optB88-vdW+U gives Rb2MnF6 in Fm-3m (+0.8% biaxial strain in the (111) plane) a total magnetic moment per atom of 0.33 μB per atom.

PBEsol gives a two-dimensional (2D) nanosheet of TiBr$_{3}$ (+0.75% equibiaxial in-plane strain) an avg. NN distance r$_{NN}$ of 2.557 angstrom, a thickness d from the bottommost to the topmost atom of 2.985 angstrom, a distance from bromine to the closest atom in its first coordination shell of 2.557 angstrom and a maximum first-shell Br–neighbour separation r$_{max}$ of 2.557 angstrom.